{"compound": "orthorhombic AtBr2Cl", "space_group": "Cmc2_1", "method": "rVV10", "formation energy [eV/atom]": -0.5}
{"compound": "triclinic Cu3Nb2O8", "space_group": "P-1", "method": "DFT-HSE06", "remark": "not the ground state", "formation energy [eV/atom]": -1.8}
{"compound": "orthorhombic ZrNiSi", "space_group": "Imm2", "method": "DFT-r2SCAN", "formation energy [eV/atom]": -0.9}
{"compound": "hexagonal Ba3Sb2P", "space_group": "P-62m", "method": "MACE-MPA-0 (machine-learned potential)", "formation energy [eV/atom]": -1.0}
{"compound": "YPtPdIn", "space_group": "F-43m", "method": "TM", "remark": "doubtful: it includes the strain energy of another functional's geometry", "formation energy [eV/atom]": -0.9}
{"compound": "rhombohedral VCoSi", "space_group": "R-3m", "method": "DFT-PBEsol", "formation energy [eV/atom]": -0.2}
{"compound": "PdPt5Ge3", "space_group": "Amm2", "method": "DFT-r2SCAN", "formation energy [eV/atom]": -0.4}
{"compound": "WMo2S4Te2", "space_group": "Cm", "system": "sheet, 1 layer", "method": "PET-OMat-S+D3(BJ) (machine-learned potential)", "formation energy [eV/atom]": -0.6}
{"compound": "Ba4Sn2SiGe9", "space_group": "Cm", "method": "DFT-r2SCAN", "remark": "doubtful: it includes the strain energy of another functional's geometry", "formation energy [eV/atom]": -0.3}
{"compound": "SrCaRh2Ge2", "space_group": "P4mm", "method": "PET-OMAD-S (machine-learned potential)", "formation energy [eV/atom]": -0.8}
{"compound": "orthorhombic CsRbMg4Hg4As6", "space_group": "Fmmm", "method": "LAK", "remark": "doubtful: it includes the strain energy of another functional's geometry", "formation energy [eV/atom]": -0.3}
{"compound": "monoclinic ScTaS4", "space_group": "P2/m", "method": "r2SCAN+D3(BJ)", "formation energy [eV/atom]": -1.6}
{"compound": "rhombohedral MgPb3SnS5", "space_group": "R3m", "method": "DFT-PBEsol", "formation energy [eV/atom]": -0.7}
{"compound": "monoclinic PbSnSSe", "space_group": "Cm", "method": "r2SCAN+SOC", "remark": "doubtful: it includes the strain energy of another functional's geometry", "formation energy [eV/atom]": -0.5}
{"compound": "ZrSeTe", "space_group": "P21/m", "method": "optB88-vdW", "remark": "doubtful: it includes the strain energy of another functional's geometry", "formation energy [eV/atom]": -1.2}
{"compound": "Rh5Co8Ni3", "space_group": "P3m1", "method": "DFT-r2SCAN", "remark": "doubtful: it includes the strain energy of another functional's geometry", "formation energy [eV/atom]": 0.0}
{"compound": "GdO2", "space_group": "C2/m", "method": "SevenNet-l3i5 (machine-learned potential)", "formation energy [eV/atom]": -2.9}
{"compound": "orthorhombic VZnPt7", "space_group": "Imm2", "method": "vdW-DF2", "remark": "doubtful: it includes the strain energy of another functional's geometry", "formation energy [eV/atom]": -0.2}
{"compound": "BaB2GeO6", "space_group": "R-3", "method": "WC", "remark": "doubtful: it includes the strain energy of another functional's geometry", "formation energy [eV/atom]": -2.4}
{"compound": "tetragonal Mg2CdZnO4", "space_group": "I-42m", "method": "DFT-PBEsol", "formation energy [eV/atom]": -1.9}
{"compound": "LaCrCl5F", "space_group": "I4mm", "method": "DFT-PBEsol", "formation energy [eV/atom]": -1.9}
{"compound": "hexagonal BaCaRh6Ge4", "space_group": "P6/mmm", "method": "optB88-vdW", "formation energy [eV/atom]": -0.5}
{"compound": "CoTeMoO6", "space_group": "P21212", "method": "DFT-r2SCAN", "remark": "not the ground state; doubtful: it includes the strain energy of another functional's geometry", "formation energy [eV/atom]": -1.6}
{"compound": "orthorhombic MgZnGeO4", "space_group": "Imma", "method": "DFT (LDA)", "remark": "doubtful: it includes the strain energy of another functional's geometry", "formation energy [eV/atom]": -2.2}
{"compound": "tetragonal HfTiMoPd", "space_group": "P4mm", "method": "DFT-r2SCAN", "formation energy [eV/atom]": -0.4}
{"compound": "monoclinic Ta2Nb5V5", "space_group": "P2/m", "method": "DFT (LDA)", "remark": "doubtful: it includes the strain energy of another functional's geometry", "formation energy [eV/atom]": 0.1}
{"compound": "tetragonal NiZnGa", "space_group": "P4_2/mmc", "method": "MS-PBEl", "remark": "doubtful: it includes the strain energy of another functional's geometry", "formation energy [eV/atom]": -0.3}
{"compound": "SrTa2O6", "space_group": "P-31m", "method": "DFT (LDA)", "formation energy [eV/atom]": -3.3}
{"compound": "Cd2SSe", "space_group": "Pmmn", "method": "DFT-HSE06", "remark": "doubtful: it includes the strain energy of another functional's geometry", "formation energy [eV/atom]": -0.6}
{"compound": "La4PtSeTe2", "space_group": "Imma", "method": "DFT-HSE06", "remark": "doubtful: it includes the strain energy of another functional's geometry", "formation energy [eV/atom]": -1.8}
{"compound": "rhombohedral LuTlPo2", "space_group": "R-3m", "method": "WC", "remark": "doubtful: it includes the strain energy of another functional's geometry", "formation energy [eV/atom]": -0.7}
{"compound": "tetragonal RuAl2", "space_group": "I4/mmm", "method": "SCAN", "remark": "doubtful: it includes the strain energy of another functional's geometry", "formation energy [eV/atom]": -0.9}